With PET-MAD-S 1.6 (machine-learned potential), we obtain for tetragonal TiW$_2$Cu (P4mm) a C$_{44}$ of 89.54 GPa, a ν (Hill average) of 0.298, a polycrystalline longitudinal sound velocity of 4.750 km/s, a transverse wave speed c$_T$ in a polycrystalline solid of 2.547 km/s and an elastic Debye temperature θ$_D$ of 343.5 K.
Calculations on rhombohedral TlUF$_6$ (R$\bar{3}$) with DFT-r2SCAN (remark: doubtful) yield a C$_{44}$ of 4.60 GPa, a ν (Hill average) of 0.301, a polycrystalline longitudinal sound velocity of 2.219 km/s, a transverse wave speed c$_T$ in a polycrystalline solid of 1.185 km/s and an elastic Debye temperature θ$_D$ of 153.5 K.
Calculations on rhombohedral Hg$_2$Zn$_2$SSe$_3$ (R3m) with PET-OMAD-S (machine-learned potential) yield a C$_{44}$ of 18.17 GPa, a ν (Hill average) of 0.344, a polycrystalline longitudinal sound velocity of 3.486 km/s, a transverse wave speed c$_T$ in a polycrystalline solid of 1.697 km/s and an elastic Debye temperature θ$_D$ of 195.2 K.
With DFT-r2SCAN, we obtain for B1 aluminum monophosphide a C$_{44}$ of 48.79 GPa, a ν (Hill average) of 0.285, a polycrystalline longitudinal sound velocity of 7.845 km/s, a transverse wave speed c$_T$ in a polycrystalline solid of 4.305 km/s and an elastic Debye temperature θ$_D$ of 566.8 K. As measured, AlP (F-43m) has a Debye temperature of 687 K (300 K).
With PET-MAD-S 1.6 (machine-learned potential), we obtain for hexagonal Nb$_4$GaC$_3$ (P6$_3$/mmc) a C$_{44}$ of 133.0 GPa, a ν (Hill average) of 0.264, a polycrystalline longitudinal sound velocity of 6.742 km/s, a transverse wave speed c$_T$ in a polycrystalline solid of 3.818 km/s and an elastic Debye temperature θ$_D$ of 537.7 K.
Calculations on tetragonal Mo$_2$NbGe$_2$ (P4/mbm) with SevenNet-l3i5 (machine-learned potential) yield a C$_{44}$ of 85.30 GPa, a ν (Hill average) of 0.342, a polycrystalline longitudinal sound velocity of 5.471 km/s, a transverse wave speed c$_T$ in a polycrystalline solid of 2.683 km/s and an elastic Debye temperature θ$_D$ of 353.8 K.
Calculations on Nb2W7 (P-3m1) with PET-OMat-S (machine-learned potential) yield a C$_{44}$ of 120.9 GPa, a ν (Hill average) of 0.318, a polycrystalline longitudinal sound velocity of 5.028 km/s, a transverse wave speed c$_T$ in a polycrystalline solid of 2.597 km/s and an elastic Debye temperature θ$_D$ of 339.6 K.
With HSEsol, we obtain for cubic NbRu$_2$Zn (Fm$\bar{3}$m) a C$_{44}$ of 122.6 GPa, a ν (Hill average) of 0.323, a polycrystalline longitudinal sound velocity of 6.105 km/s, a transverse wave speed c$_T$ in a polycrystalline solid of 3.122 km/s and an elastic Debye temperature θ$_D$ of 431.4 K.
Calculations on tetragonal AgRuNi$_2$C (P4/mmm) with MACE-MPA-0 (machine-learned potential) yield a C$_{44}$ of 47.09 GPa, a ν (Hill average) of 0.334, a polycrystalline longitudinal sound velocity of 5.403 km/s, a transverse wave speed c$_T$ in a polycrystalline solid of 2.698 km/s and an elastic Debye temperature θ$_D$ of 393.7 K.
With DFT-r2SCAN, we obtain for trigonal In$_3$AlNP$_3$ (P3m1) a C$_{44}$ of 31.87 GPa, a ν (Hill average) of 0.300, an empirical Vickers hardness estimate of 5.727 GPa, a polycrystalline longitudinal sound velocity of 5.392 km/s, a transverse wave speed c$_T$ in a polycrystalline solid of 2.880 km/s and an elastic Debye temperature θ$_D$ of 343.3 K.
Calculations on hexagonal HfBi (P6$_3$/mmc) with PET-OMAD-S (machine-learned potential) yield a C$_{44}$ of 76.88 GPa and a ν (Hill average) of 0.358.
With MACE-MPA-0 (machine-learned potential), we obtain for tetragonal CaLaFe$_4$Ge$_4$ (P4/mmm) (remark: doubtful: it relaxed to a cell whose proportions differ from the given one's by over 8%) a C$_{44}$ of 37.99 GPa, a ν (Hill average) of 0.305, a polycrystalline longitudinal sound velocity of 4.208 km/s, a transverse wave speed c$_T$ in a polycrystalline solid of 2.227 km/s and an elastic Debye temperature θ$_D$ of 287.4 K.
With Stillinger-Weber (force field), we obtain for Cd2Hg4S3Se3 (P3m1) a C$_{44}$ of 22.76 GPa, a ν (Hill average) of 0.312, a polycrystalline longitudinal sound velocity of 3.620 km/s, a transverse wave speed c$_T$ in a polycrystalline solid of 1.891 km/s and an elastic Debye temperature θ$_D$ of 211.5 K.
Calculations on tetragonal Hf$_3$Ti$_3$Ru$_4$Ir$_2$ (P4/mmm) with SevenNet-l3i5 (machine-learned potential) yield a C$_{44}$ of 53.78 GPa, a ν (Hill average) of 0.420, a polycrystalline longitudinal sound velocity of 4.644 km/s, a transverse wave speed c$_T$ in a polycrystalline solid of 1.723 km/s and an elastic Debye temperature θ$_D$ of 230.0 K.
With PET-OMAD-S (machine-learned potential), we obtain for tetragonal SrMoNO$_2$ (P4/mmm) a C$_{44}$ of 96.25 GPa, a ν (Hill average) of 0.268, a polycrystalline longitudinal sound velocity of 7.528 km/s, a transverse wave speed c$_T$ in a polycrystalline solid of 4.240 km/s and an elastic Debye temperature θ$_D$ of 608.2 K.
Calculations on tetragonal Sr$_4$Sb$_2$O (I4mm) with SevenNet-l3i5 (machine-learned potential) yield a C$_{44}$ of 15.59 GPa, a ν (Hill average) of 0.292, a polycrystalline longitudinal sound velocity of 3.634 km/s, a transverse wave speed c$_T$ in a polycrystalline solid of 1.971 km/s and an elastic Debye temperature θ$_D$ of 207.9 K.
Calculations on cubic Pb$_2$HfTiO$_6$ (Fm$\bar{3}$m) with DFT-PBEsol yield a C$_{44}$ of 58.92 GPa, a ν (Hill average) of 0.320, a polycrystalline longitudinal sound velocity of 5.503 km/s, a transverse wave speed c$_T$ in a polycrystalline solid of 2.832 km/s and an elastic Debye temperature θ$_D$ of 402.5 K.
With PET-OMat-S (machine-learned potential), we obtain for LiAl2IO6 (R3) a C$_{44}$ of 43.06 GPa, a ν (Hill average) of 0.282, a polycrystalline longitudinal sound velocity of 6.508 km/s, a transverse wave speed c$_T$ in a polycrystalline solid of 3.586 km/s and an elastic Debye temperature θ$_D$ of 545.6 K.
With PET-OMat-S (machine-learned potential), we obtain for tetragonal AlAu$_5$P (P4/mmm) a C$_{44}$ of 13.23 GPa, a ν (Hill average) of 0.448, a polycrystalline longitudinal sound velocity of 3.075 km/s, a transverse wave speed c$_T$ in a polycrystalline solid of 0.945 km/s and an elastic Debye temperature θ$_D$ of 122.4 K.
With rigid-ion Morse (force field), we obtain for CaZrO3 (P4/mbm) a C$_{44}$ of 80.95 GPa, a ν (Hill average) of 0.266, a polycrystalline longitudinal sound velocity of 8.341 km/s, a transverse wave speed c$_T$ in a polycrystalline solid of 4.713 km/s and an elastic Debye temperature θ$_D$ of 657.8 K.
Calculations on tetragonal Zn$_3$Se$_2$Te (I$\bar{4}$m2) with PET-MAD-S 1.6 (machine-learned potential) yield a C$_{44}$ of 37.77 GPa, a ν (Hill average) of 0.281, a polycrystalline longitudinal sound velocity of 4.136 km/s, a transverse wave speed c$_T$ in a polycrystalline solid of 2.281 km/s and an elastic Debye temperature θ$_D$ of 260.3 K.
With SevenNet-l3i5 (machine-learned potential), we obtain for trigonal CsKNaP (P$\bar{3}$m1) a C$_{44}$ of 9.91 GPa, a ν (Hill average) of 0.257, a polycrystalline longitudinal sound velocity of 3.360 km/s, a transverse wave speed c$_T$ in a polycrystalline solid of 1.923 km/s and an elastic Debye temperature θ$_D$ of 194.5 K.
With MACE-MPA-0 (machine-learned potential), we obtain for tetragonal MnFe$_3$Al$_4$ (P4/mmm) a C$_{44}$ of 138.5 GPa, a ν (Hill average) of 0.241, a polycrystalline longitudinal sound velocity of 6.602 km/s, a transverse wave speed c$_T$ in a polycrystalline solid of 3.856 km/s and an elastic Debye temperature θ$_D$ of 555.5 K.
Calculations on hexagonal PtNi$_7$ (P$\bar{6}$m2) with MACE-MPA-0 (machine-learned potential) yield a C$_{44}$ of 64.92 GPa, a ν (Hill average) of 0.326, a polycrystalline longitudinal sound velocity of 5.393 km/s, a transverse wave speed c$_T$ in a polycrystalline solid of 2.738 km/s and an elastic Debye temperature θ$_D$ of 403.5 K.